Relaxed structures from a DFT study of Si2Cl6 adsorbed on Si-terminated TaSi2(10-12) precovered with 11.8 Si per nm²

They can include metastable forms and reference structures, such as a clean host or a free molecule. Learned potentials proposed many of the starting structures, and made any amorphous part.

A slab (Cl6Si80Ta27), relaxed in rev-vdW-DF2 with the first 45 atoms held:
113
Lattice="14.3049 0 0 -4.6427 10.6756 0 0 0 27.5" pbc="T T F"
Si 10.787 1.638 6
Si 6.519 2.264 6.038
Si -0.298 5.197 6
Si 9.74 5.822 6.038
Si 2.923 8.755 6
Si -1.344 9.381 6.038
Si 13.721 0.529 6.488
Si 2.636 4.087 6.488
Si 5.857 7.646 6.488
Ta 8.317 0.564 6.88
Si 4.068 1.101 6.86
Ta 11.538 4.123 6.88
Si 7.289 4.66 6.86
Ta 0.454 7.681 6.88
Si 10.509 8.218 6.86
Ta 0.257 3.004 7.31
Ta 3.478 6.563 7.31
Ta 6.698 10.121 7.31
Ta 1.67 0.107 7.74
Ta 4.891 3.665 7.74
Ta 8.112 7.224 7.74
Si 9.069 3.049 7.759
Si -2.015 6.607 7.759
Si 1.205 10.166 7.759
Si 12.182 1.921 8.132
Si 1.098 5.48 8.132
Si 4.319 9.038 8.132
Si 6.761 2.045 8.581
Si 2.493 2.671 8.62
Si 9.981 5.604 8.581
Si 5.714 6.229 8.62
Si -1.103 9.162 8.581
Si 8.935 9.788 8.62
Si 9.695 0.936 9.069
Si -1.389 4.494 9.069
Si 1.831 8.053 9.069
Si 0.042 1.508 9.442
Si 3.263 5.067 9.442
Si 6.483 8.625 9.442
Ta 4.291 0.971 9.461
Ta 7.512 4.53 9.461
Ta 10.733 8.088 9.461
Ta 10.536 3.411 9.891
Ta -0.548 6.97 9.891
Ta 2.672 10.528 9.891
Si 5.049 3.465 10.304
Si 8.242 7.004 10.286
Ta 4.082 7.638 10.335
Si -2.828 10.559 10.283
Ta 11.937 0.522 10.356
Ta 0.861 4.087 10.358
Si 8.185 2.293 10.72
Si 11.392 5.868 10.668
Si 0.306 9.413 10.7
Si 2.751 2.481 11.149
Si 5.969 6.018 11.136
Si 9.187 9.607 11.138
Si 12.786 3.101 11.199
Si 4.902 10.147 11.183
Si 1.688 6.649 11.287
Si 8.89 4.884 11.642
Si 5.675 1.346 11.653
Si -2.157 8.421 11.653
Ta 0.327 1.406 12.048
Ta 3.55 4.95 12.019
Si 10.362 1.941 12.15
Si -0.739 5.499 12.135
Ta 6.767 8.495 12.097
Si 2.452 9.025 12.102
Ta 9.719 7.377 12.331
Ta 3.225 0.227 12.358
Ta 6.519 3.802 12.419
Ta 11.104 4.503 12.839
Ta 7.856 0.884 12.934
Si 4.259 7.374 12.945
Ta 0.051 8.046 12.945
Si 12.12 0.299 13.016
Si 1.207 3.897 12.991
Si 4.193 2.649 13.232
Si -3.677 9.733 13.242
Si 7.402 6.18 13.294
Si 0.868 10.448 13.636
Si 12.885 2.662 13.658
Si 8.944 3.262 13.697
Si -2.442 6.875 13.703
Si 5.279 10.179 13.66
Si 1.928 1.695 14.192
Si 5.136 5.203 14.23
Si 8.483 8.714 14.341
Si 2.341 7.939 14.42
Si 0.188 5.843 14.494
Si 2.548 5.54 14.635
Si 13.91 0.514 14.748
Si 9.345 6.361 14.732
Si 6.013 7.671 14.716
Si 6.875 2.94 14.826
Si -1.264 9.801 14.76
Si -1.753 4.426 15.148
Si 6.793 0.721 15.457
Si 3.756 9.685 15.455
Si 3.705 2.592 15.558
Si 10.145 4.297 15.585
Si -1.257 7.594 15.585
Si 4.597 0.487 16.363
Si 4 4.82 16.374
Cl 11.099 1.144 17.116
Cl -3.43 9.992 17.75
Cl 0.385 2.569 17.918
Cl 7.293 8.776 18.238
Si 12.08 0.111 18.597
Si 0.058 0.711 18.727
Cl 11.177 0.559 20.379
Cl 0.619 0.733 20.695

A slab (Cl6Si80Ta27), relaxed in rev-vdW-DF2 with the first 45 atoms held:
113
Lattice="14.3049 0 0 -4.6427 10.6756 0 0 0 27.5" pbc="T T F"
Si 10.787 1.638 6
Si 6.519 2.264 6.038
Si -0.298 5.197 6
Si 9.74 5.822 6.038
Si 2.923 8.755 6
Si -1.344 9.381 6.038
Si 13.721 0.529 6.488
Si 2.636 4.087 6.488
Si 5.857 7.646 6.488
Ta 8.317 0.564 6.88
Si 4.068 1.101 6.86
Ta 11.538 4.123 6.88
Si 7.289 4.66 6.86
Ta 0.454 7.681 6.88
Si 10.509 8.218 6.86
Ta 0.257 3.004 7.31
Ta 3.478 6.563 7.31
Ta 6.698 10.121 7.31
Ta 1.67 0.107 7.74
Ta 4.891 3.665 7.74
Ta 8.112 7.224 7.74
Si 9.069 3.049 7.759
Si -2.015 6.607 7.759
Si 1.205 10.166 7.759
Si 12.182 1.921 8.132
Si 1.098 5.48 8.132
Si 4.319 9.038 8.132
Si 6.761 2.045 8.581
Si 2.493 2.671 8.62
Si 9.981 5.604 8.581
Si 5.714 6.229 8.62
Si -1.103 9.162 8.581
Si 8.935 9.788 8.62
Si 9.695 0.936 9.069
Si -1.389 4.494 9.069
Si 1.831 8.053 9.069
Si 0.042 1.508 9.442
Si 3.263 5.067 9.442
Si 6.483 8.625 9.442
Ta 4.291 0.971 9.461
Ta 7.512 4.53 9.461
Ta 10.733 8.088 9.461
Ta 10.536 3.411 9.891
Ta -0.548 6.97 9.891
Ta 2.672 10.528 9.891
Si 5.05 3.465 10.304
Si 8.243 7.004 10.287
Ta 4.081 7.638 10.335
Si -2.828 10.559 10.283
Ta 11.937 0.521 10.355
Ta 0.861 4.087 10.357
Si 8.185 2.294 10.72
Si 11.391 5.868 10.669
Si 0.306 9.413 10.7
Si 2.752 2.481 11.149
Si 5.97 6.019 11.136
Si 9.187 9.607 11.138
Si 12.787 3.101 11.2
Si 4.902 10.148 11.182
Si 1.689 6.649 11.287
Si 8.891 4.883 11.642
Si 5.674 1.347 11.653
Si -2.157 8.421 11.655
Ta 0.328 1.406 12.047
Ta 3.552 4.951 12.018
Si 10.363 1.94 12.15
Si -0.739 5.499 12.133
Ta 6.767 8.496 12.095
Si 2.451 9.025 12.102
Ta 9.719 7.378 12.334
Ta 3.225 0.228 12.359
Ta 6.519 3.802 12.418
Ta 11.104 4.501 12.841
Ta 7.855 0.885 12.934
Si 4.262 7.375 12.945
Ta 0.051 8.046 12.945
Si 12.122 0.297 13.014
Si 1.211 3.897 12.989
Si 4.193 2.65 13.23
Si -3.678 9.735 13.242
Si 7.401 6.181 13.294
Si 0.864 10.45 13.638
Si 12.885 2.657 13.661
Si 8.944 3.262 13.698
Si -2.441 6.873 13.708
Si 5.279 10.182 13.657
Si 1.928 1.7 14.195
Si 5.141 5.203 14.229
Si 8.47 8.715 14.338
Si 2.343 7.943 14.419
Si 0.193 5.838 14.487
Si 2.554 5.545 14.629
Si 13.918 0.517 14.748
Si 9.35 6.353 14.73
Si 6.016 7.673 14.72
Si 6.878 2.945 14.828
Si -1.269 9.8 14.762
Si -1.75 4.428 15.146
Si 6.791 0.725 15.456
Si 3.756 9.69 15.45
Si 3.711 2.595 15.556
Si 10.149 4.289 15.593
Si -1.243 7.589 15.583
Si 4.597 0.489 16.362
Si 4.006 4.826 16.37
Cl 11.126 0.937 17.119
Cl -3.806 9.268 17.636
Cl -0.28 2.325 18.148
Cl 7.456 8.079 18.369
Si 12.556 0.965 18.596
Si 8.855 9.495 18.848
Cl 11.649 1.505 20.35
Cl 9.45 9.258 20.792

A slab (Cl6Si80Ta27), relaxed in rev-vdW-DF2 with the first 45 atoms held:
113
Lattice="14.3049 0 0 -4.6427 10.6756 0 0 0 27.5" pbc="T T F"
Si 10.787 1.638 6
Si 6.519 2.264 6.038
Si -0.298 5.197 6
Si 9.74 5.822 6.038
Si 2.923 8.755 6
Si -1.344 9.381 6.038
Si 13.721 0.529 6.488
Si 2.636 4.087 6.488
Si 5.857 7.646 6.488
Ta 8.317 0.564 6.88
Si 4.068 1.101 6.86
Ta 11.538 4.123 6.88
Si 7.289 4.66 6.86
Ta 0.454 7.681 6.88
Si 10.509 8.218 6.86
Ta 0.257 3.004 7.31
Ta 3.478 6.563 7.31
Ta 6.698 10.121 7.31
Ta 1.67 0.107 7.74
Ta 4.891 3.665 7.74
Ta 8.112 7.224 7.74
Si 9.069 3.049 7.759
Si -2.015 6.607 7.759
Si 1.205 10.166 7.759
Si 12.182 1.921 8.132
Si 1.098 5.48 8.132
Si 4.319 9.038 8.132
Si 6.761 2.045 8.581
Si 2.493 2.671 8.62
Si 9.981 5.604 8.581
Si 5.714 6.229 8.62
Si -1.103 9.162 8.581
Si 8.935 9.788 8.62
Si 9.695 0.936 9.069
Si -1.389 4.494 9.069
Si 1.831 8.053 9.069
Si 0.042 1.508 9.442
Si 3.263 5.067 9.442
Si 6.483 8.625 9.442
Ta 4.291 0.971 9.461
Ta 7.512 4.53 9.461
Ta 10.733 8.088 9.461
Ta 10.536 3.411 9.891
Ta -0.548 6.97 9.891
Ta 2.672 10.528 9.891
Si 5.049 3.465 10.303
Si 8.243 7.004 10.288
Ta 4.081 7.638 10.336
Si -2.828 10.558 10.282
Ta 11.937 0.522 10.356
Ta 0.861 4.088 10.358
Si 8.185 2.293 10.72
Si 11.391 5.868 10.668
Si 0.306 9.412 10.7
Si 2.751 2.481 11.149
Si 5.97 6.02 11.137
Si 9.187 9.607 11.138
Si 12.787 3.1 11.199
Si 4.903 10.147 11.182
Si 1.688 6.649 11.288
Si 8.89 4.884 11.642
Si 5.675 1.346 11.652
Si -2.158 8.421 11.653
Ta 0.329 1.406 12.046
Ta 3.55 4.95 12.019
Si 10.362 1.939 12.149
Si -0.738 5.498 12.138
Ta 6.769 8.497 12.1
Si 2.45 9.025 12.102
Ta 9.718 7.378 12.335
Ta 3.226 0.227 12.357
Ta 6.52 3.803 12.416
Ta 11.102 4.501 12.839
Ta 7.854 0.883 12.933
Si 4.26 7.374 12.947
Ta 0.048 8.047 12.948
Si 12.123 0.299 13.016
Si 1.206 3.898 12.993
Si 4.198 2.649 13.226
Si -3.677 9.735 13.239
Si 7.401 6.181 13.297
Si 0.864 10.448 13.638
Si 12.889 2.662 13.66
Si 8.943 3.259 13.695
Si -2.44 6.873 13.704
Si 5.279 10.181 13.656
Si 1.934 1.696 14.191
Si 5.138 5.205 14.227
Si 2.336 7.931 14.418
Si 8.485 8.716 14.351
Si 0.188 5.851 14.502
Si 2.548 5.53 14.637
Si 13.918 0.527 14.742
Si 9.353 6.345 14.729
Si 6.015 7.671 14.721
Si 6.871 2.94 14.822
Si -1.276 9.806 14.766
Si -1.759 4.434 15.14
Si 3.749 9.686 15.443
Si 6.789 0.722 15.458
Si 3.719 2.59 15.55
Si 10.145 4.277 15.592
Si -1.266 7.599 15.591
Si 4.595 0.487 16.369
Si 4.009 4.816 16.37
Cl 11.219 0.768 17.139
Cl 0.674 3.021 17.638
Cl -3.692 10.364 17.996
Si 0.137 1.403 18.783
Si 12.102 1.26 18.925
Cl 11.401 3.083 19.537
Cl 6.99 10.497 20.304
Cl 0.859 1.67 20.679

A slab (Cl6Si80Ta27), relaxed in rev-vdW-DF2 with the first 45 atoms held:
113
Lattice="14.3049 0 0 -4.6427 10.6756 0 0 0 27.5" pbc="T T F"
Si 10.787 1.638 6
Si 6.519 2.264 6.038
Si -0.298 5.197 6
Si 9.74 5.822 6.038
Si 2.923 8.755 6
Si -1.344 9.381 6.038
Si 13.721 0.529 6.488
Si 2.636 4.087 6.488
Si 5.857 7.646 6.488
Ta 8.317 0.564 6.88
Si 4.068 1.101 6.86
Ta 11.538 4.123 6.88
Si 7.289 4.66 6.86
Ta 0.454 7.681 6.88
Si 10.509 8.218 6.86
Ta 0.257 3.004 7.31
Ta 3.478 6.563 7.31
Ta 6.698 10.121 7.31
Ta 1.67 0.107 7.74
Ta 4.891 3.665 7.74
Ta 8.112 7.224 7.74
Si 9.069 3.049 7.759
Si -2.015 6.607 7.759
Si 1.205 10.166 7.759
Si 12.182 1.921 8.132
Si 1.098 5.48 8.132
Si 4.319 9.038 8.132
Si 6.761 2.045 8.581
Si 2.493 2.671 8.62
Si 9.981 5.604 8.581
Si 5.714 6.229 8.62
Si -1.103 9.162 8.581
Si 8.935 9.788 8.62
Si 9.695 0.936 9.069
Si -1.389 4.494 9.069
Si 1.831 8.053 9.069
Si 0.042 1.508 9.442
Si 3.263 5.067 9.442
Si 6.483 8.625 9.442
Ta 4.291 0.971 9.461
Ta 7.512 4.53 9.461
Ta 10.733 8.088 9.461
Ta 10.536 3.411 9.891
Ta -0.548 6.97 9.891
Ta 2.672 10.528 9.891
Si 5.049 3.465 10.302
Si 8.244 7.005 10.288
Ta 4.081 7.638 10.335
Si -2.828 10.559 10.283
Ta 11.937 0.521 10.354
Ta 0.861 4.087 10.357
Si 8.185 2.293 10.719
Si 11.392 5.868 10.668
Si 0.306 9.412 10.7
Si 2.751 2.481 11.149
Si 5.97 6.02 11.136
Si 9.187 9.606 11.139
Si 12.787 3.1 11.198
Si 4.903 10.147 11.181
Si 1.689 6.649 11.288
Si 8.89 4.884 11.64
Si 5.674 1.347 11.652
Si -2.157 8.421 11.656
Ta 0.326 1.406 12.049
Ta 3.552 4.95 12.019
Si 10.364 1.937 12.149
Si -0.737 5.497 12.135
Ta 6.768 8.496 12.098
Si 2.453 9.024 12.104
Ta 9.72 7.377 12.337
Ta 3.224 0.227 12.359
Ta 6.519 3.803 12.413
Ta 11.102 4.5 12.836
Ta 7.855 0.885 12.932
Si 4.263 7.375 12.947
Ta 0.052 8.046 12.948
Si 12.124 0.296 13.012
Si 1.21 3.897 12.991
Si 4.197 2.65 13.229
Si -3.679 9.736 13.244
Si 7.4 6.18 13.295
Si 0.862 10.451 13.638
Si 12.884 2.661 13.66
Si 8.94 3.259 13.69
Si -2.438 6.872 13.705
Si 5.282 10.186 13.657
Si 1.929 1.695 14.194
Si 5.142 5.201 14.229
Si 8.476 8.713 14.345
Si 2.353 7.952 14.426
Si 0.201 5.844 14.492
Si 2.558 5.548 14.635
Si 9.349 6.341 14.731
Si 6.018 7.669 14.723
Si 13.906 0.528 14.752
Si 6.87 2.948 14.823
Si -1.271 9.8 14.764
Si -1.762 4.446 15.128
Si 6.791 0.729 15.451
Si 3.771 9.709 15.462
Si 3.712 2.592 15.553
Si 10.146 4.271 15.589
Si -1.245 7.589 15.586
Si 4.6 0.486 16.362
Si 4.009 4.818 16.372
Cl 0.524 3.117 17.583
Cl -3.821 9.378 17.66
Cl 12.081 0.091 18.002
Si 9.279 10.521 18.872
Si 0.648 1.921 19.246
Cl 2.622 1.593 19.687
Cl 9.061 9.569 20.67
Cl -0.279 2.859 20.81
